LAK on r2SCAN geometries predicts that an O atom (bonded to 3 Ga; 2.82 Å from the defect) at an O vacancy (charge 0; the missing O was bonded to 1 In and 2 Ga; nearest metals In at 1.2 Å, Ga at 1.6 Å, Ga at 3.2 Å, Ga at 3.3 Å and Ga at 3.4 Å) in amorphous In-Ga-Zn oxide (In:Ga:Zn = 1:4:1) (remark: such values missed their lab check; a learned potential made the glass; includes a lasting rearrangement of the glass) has a NQCC C_Q for ¹⁷O of 5.48 MHz.

r2SCAN gives an O atom (bonded to 1 Ga and 3 Zn; 2.72 Å from the defect) at an O vacancy (charge 0; the missing O was bonded to 2 Ga and 1 Zn; nearest metals Ga at 1.6 Å, Ga at 1.8 Å, Zn at 2.5 Å, Zn at 3.0 Å and Zn at 3.4 Å) in amorphous Ga-Zn oxide (Ga:Zn = 1:5) (remark: such values missed their lab check; a learned potential made the glass) a NQCC C_Q for ¹⁷O of -0.61 MHz and a η$_Q$ of 0.88.

HSE06 on r2SCAN geometries predicts that an O atom (bonded to 3 In and 1 Zn; 3.97 Å from the defect) at interstitial H (charge -1; as H on metal; nearest metals Zn at 1.6 Å, Zn at 1.7 Å, In at 3.1 Å, In at 3.4 Å and Zn at 3.4 Å) in amorphous In-Ga-Zn oxide (In:Ga:Zn = 5:1:6) (remark: such values missed their lab check; a learned potential made the glass; usually not the lowest form at this charge; includes a lasting rearrangement of the glass) has a NQCC C_Q for ¹⁷O of 3.76 MHz.

r2SCAN predicts that an O atom (bonded to 2 In and 1 Ga; 3.61 Å from the defect) at an O vacancy with one H 2.2 Å away (charge -1; as H on metal; the missing O was bonded to 2 In and 1 Zn; the metals nearest to the vacant site are Zn at 1.7 Å, In at 2.0 Å, In at 2.4 Å, Zn at 2.9 Å and Ga at 3.5 Å) in amorphous In-Ga-Zn oxide (In:Ga:Zn = 2:1:2) (remark: such values missed their lab check; a learned potential made the glass; metals trap two of the electrons, and in HSE06 such forms are almost never as stable as charge +1) has a NQCC C_Q for ¹⁷O of 4.68 MHz and a η$_Q$ of 0.39.

r2SCAN predicts that an O atom (bonded to 1 In, 1 Ga and 2 Zn; to 1 Ga and 2 Zn without the defect; 3.08 Å from the defect) at an O vacancy (charge 0; the missing O was bonded to 1 Ga and 2 Zn; nearest metals Ga at 1.4 Å, Zn at 1.5 Å, Zn at 2.1 Å, Zn at 3.1 Å and In at 3.5 Å) in amorphous indium gallium zinc oxide with an atomic ratio of In:Ga:Zn = 2:1:3 (remark: such values missed their lab check; a learned potential made the glass) has a NQCC C_Q for ¹⁷O of 3.52 MHz and a η$_Q$ of 0.37.

r2SCAN gives an O atom (bonded to 2 In and 2 Zn; 3.43 Å from the defect) at interstitial H (charge +1; as a hydroxyl; nearest metals Zn at 2.3 Å, In at 2.5 Å, In at 2.6 Å, In at 2.8 Å and In at 2.9 Å) in amorphous In-Zn oxide (In:Zn = 1:2) (remark: such values missed their lab check; a learned potential made the glass) a NQCC C_Q for ¹⁷O of -2.18 MHz and a η$_Q$ of 0.84.

LAK on r2SCAN geometries gives an O atom (bonded to 1 In, 1 Ga and 1 Zn; 3.44 Å from the defect) at an O vacancy (charge 0; the missing O was bonded to 1 In and 2 Zn; nearest metals Zn at 1.6 Å, In at 1.6 Å, Zn at 1.9 Å, Ga at 3.4 Å and Ga at 3.6 Å) in amorphous indium gallium zinc oxide with an atomic ratio of In:Ga:Zn = 1:2:1 (remark: such values missed their lab check; a learned potential made the glass; the sign means little, as η is near 1) a NQCC C_Q for ¹⁷O of 3.69 MHz.

LAK on r2SCAN geometries predicts that an O atom (bonded to 3 In and 1 Zn; 3.10 Å from the defect) at an O vacancy (charge 0; the missing O was bonded to 2 In and 1 Zn; nearest metals In at 1.5 Å, In at 1.9 Å, Zn at 2.1 Å, Zn at 3.6 Å and In at 3.6 Å) in amorphous In-Zn oxide (In:Zn = 2:1) (remark: such values missed their lab check; a learned potential made the glass; includes a lasting rearrangement of the glass) has a NQCC C_Q for ¹⁷O of 2.44 MHz.

r2SCAN gives an O atom (bonded to 1 In, 1 Ga and 1 Zn; 3.37 Å from the defect) at an O vacancy (charge 0; the missing O was bonded to 1 Ga and 3 Zn; nearest metals Ga at 1.4 Å, Zn at 1.7 Å, Zn at 1.8 Å, Zn at 2.5 Å and Zn at 3.5 Å) in amorphous indium gallium zinc oxide with an atomic ratio of In:Ga:Zn = 1:3:6 (remark: such values missed their lab check; a learned potential made the glass) a NQCC C_Q for ¹⁷O of 4.86 MHz and a η$_Q$ of 0.34.

HSE06 on r2SCAN geometries gives an O atom (bonded to 3 Ga; 3.26 Å from the defect) at an O vacancy (charge 0; the missing O was bonded to 2 Ga and 1 Zn; nearest metals Ga at 1.2 Å, Ga at 1.6 Å, Zn at 2.5 Å, Ga at 3.1 Å and Ga at 3.3 Å) in gallium zinc oxide (amorphous, 5 Ga per 1 Zn) (remark: such values missed their lab check; a learned potential made the glass) a NQCC C_Q for ¹⁷O of 6.02 MHz.

HSE06 on r2SCAN geometries gives an O atom (bonded to 2 In and 2 Zn at 1.91 to 2.34 Å) in amorphous indium gallium zinc oxide with an atomic ratio of In:Ga:Zn = 3:1:1 (quenched, defect-free, sample ID 6) (remark: such values missed their lab check; a learned potential made the glass) a NQCC C_Q for ¹⁷O of 3.72 MHz.

r2SCAN predicts that an O atom (neighbours In at 2.06 Å (which has 5 O), In at 2.09 Å (6 O), In at 2.09 Å (6 O); 2.95 Å from the defect) at an O vacancy (charge 0; the missing O was bonded to 4 In; nearest metals In at 1.7 Å, In at 2.0 Å, In at 2.5 Å, In at 2.9 Å and Zn at 3.7 Å) in amorphous indium gallium zinc oxide with an atomic ratio of In:Ga:Zn = 10:1:1 (remark: such values missed their lab check; a learned potential made the glass) has a NQCC C_Q for ¹⁷O of 4.86 MHz and a η$_Q$ of 0.74.

r2SCAN predicts that an O atom (bonded to 2 In and 1 Ga; 3.92 Å from the defect) at an O vacancy (charge +2; the missing O was bonded to 1 In and 2 Ga; nearest metals Ga at 1.9 Å, Ga at 2.1 Å, In at 2.4 Å, In at 3.4 Å and In at 3.6 Å) in indium gallium oxide (amorphous, 1 In per 1 Ga) (remark: such values missed their lab check; a learned potential made the glass) has a NQCC C_Q for ¹⁷O of 5.68 MHz and a η$_Q$ of 0.46.

r2SCAN gives an O atom (bonded to 3 In at 2.02 to 2.15 Å) in In$_2$O$_3$ in the amorphous phase (quenched, defect-free, sample ID 6) (remark: such values missed their lab check; a learned potential made the glass) a NQCC C_Q for ¹⁷O of 4.34 MHz and a η$_Q$ of 0.70.

LAK on r2SCAN geometries predicts that an O atom (of a hydroxyl; neighbours Ga at 1.88 Å (which has 4 O), In at 2.23 Å (6 O); H at 0.992 Å; 0.99 Å from the defect) at interstitial H (charge +1; as a hydroxyl; nearest metals Ga at 2.5 Å, Ga at 2.5 Å, In at 2.8 Å, In at 2.8 Å and Ga at 3.2 Å) in amorphous InGaZnO4 (remark: such values missed their lab check; a learned potential made the glass; includes a lasting rearrangement of the glass) has a NQCC C_Q for ¹⁷O of 6.38 MHz and a η$_Q$ of 0.58.

r2SCAN gives an O atom (bonded to 3 Ga at 1.84 to 1.96 Å) in gallium zinc oxide (amorphous, 1 Ga per 2 Zn) (quenched, defect-free, sample ID 5) (remark: such values missed their lab check; a learned potential made the glass) a NQCC C_Q for ¹⁷O of 4.24 MHz and a η$_Q$ of 0.50.